DFT-r2SCAN run on W3N2 (R-3m) finished: ΔE_f = -0.26 eV per atom
DFT-r2SCAN run on TlBaLaSi3O9 (P-1), (010) surface finished: specific surface energy = 0.30 J m-2
DFT-r2SCAN run on YIrTeS2 (Pnma) finished: D_calc = 7.57 g/cc, energy relative to competing phases = 234 meV per atom, cohesive energy per atom = 5.04 eV per atom
DFT-r2SCAN run on TiV2 (P6/mmm, #191) finished: D_calc = 5.62 g/cc, energy relative to competing phases = 155 meV per atom, cohesive energy per atom = 4.54 eV per atom, DOS at the Fermi level = 1.14 per eV per atom
DFT-r2SCAN run on BaAgCuSiTe4 (I-4, #82), (100) face finished: specific surface energy = 0.24 J m-2
r2SCAN+rVV10 run on NF3 (I-43m, #217), (111) face finished: specific surface energy = 0.07 J m-2
r2SCAN+rVV10, harmonic run on TaNbSe6 (Pm, #6) finished: lowest zone-center optical phonon frequency from r2SCAN (imaginary modes shown as negative) = 46 cm-1, largest vibrational wavenumber at the Brillouin-zone centre (r2SCAN, LO shift omitted) = 291 cm-1, r2SCAN minimum phonon frequency ω_min over cell-doubling modes (< 0 if imaginary) = 14 cm-1, largest imaginary phonon frequency from dispersion-corrected r2SCAN (given as negative, 0 if none) = 0 cm-1, ω_max (r2SCAN) = 291 cm-1, ⟨ω_ph⟩ (r2SCAN) = 159 cm-1
Boltzmann equation in r2SCAN run on LiAgV2Te3 (P6_3mc, #186), temperature: 300 finished: mean phonon Γ/ω (r2SCAN, 300 K) = 3.2 %, proportion of the phonon thermal conductivity due to interband tunnelling at room temperature in r2SCAN = 7.00 %
r2SCAN+U run on MnGeO4 (Pmc21) (remark: the magnetic order is undecided) finished: net magnetic moment μ = 0.50 μ_B/atom
DFT-r2SCAN run on Y4SiS3 (I4/mmm, #139), (001) face finished: specific surface energy = 0.78 J m-2
DFT-r2SCAN run on BaPbS3 (Pnma, #62), (012) face (remark: perhaps lowered by a distortion) finished: specific surface energy = 0.18 J m-2
r2SCAN+U run on CuBO2 (I-42d, #122), temperature: 300 finished: c-axis lattice thermal conductivity at room temperature from the Boltzmann transport equation with r2SCAN+U = 10.78 W/m-K